Computed values

* tetragonal La2RuRh3Sb4 in P-4m2: r2SCAN intraband plasma frequency 3.31 eV, RMS Fermi velocity 3.81 ×10⁵ m/s, ρ·λ 18.8 ×10⁻¹⁶ Ω m², lowest plasma frequency ω_p 2.07 eV, ω_p,max 3.78 eV, resistivity–mean free path product along the best axis 14.8 ×10⁻¹⁶ Ω m²
* C20H14O10Zn in P-1: r2SCAN+rVV10 formation energy per atom -0.49 eV atom⁻¹
* monoclinic sodium orthoniobate in P2/c: r2SCAN average QTAIM atomic volume of Na 7.9 Å³, average QTAIM atomic volume of Nb 9.3 Å³, average QTAIM atomic volume of O 15.8 Å³
* monoclinic Ti2Mo2C3 in C2/m: r2SCAN average QTAIM charge of Ti 1.65 e, average QTAIM charge of Mo 0.90 e, average QTAIM charge of C -1.70 e
* Fe5O2F8 in P21: r2SCAN+U average QTAIM charge of Fe 1.76 e, average QTAIM charge of O -1.21 e, average QTAIM charge of F -0.80 e
* tetragonal YAgSb2 in P4/nmm: r2SCAN (remark: metallic, and in good metals electrons carry most of the heat) κ_el at 300 K from the Wiedemann–Franz relation 30 W/m·K, bulk-to-shear modulus ratio 2.17, longitudinal speed of sound 3.91 km/s, S-wave velocity V_S 2.09 km/s, Debye sound velocity v_D 2.34 km/s, Debye temp. 239 K, minimum phonon thermal conductivity 0.53 W/m·K
* orthorhombic lanthanum fluoride selenide in Pnma: r2SCAN+rVV10 m*_DOS (electrons) 5.0 m_e, effective DOS N_c (T = 300 K) 2.8e+20 per cm³, energy offset of the second conduction band from the first 0.00 eV, valence-band hole effective mass 1.9 m_e, valence band DOS mass 5.3 m_e, effective DOS N_v (T = 300 K) 3.1e+20 per cm³
* trigonal BiTiS2 in P3m1: r2SCAN+rVV10 average QTAIM atomic volume of Bi 28.7 Å³, average QTAIM atomic volume of Ti 9.1 Å³, average QTAIM atomic volume of S 23.2 Å³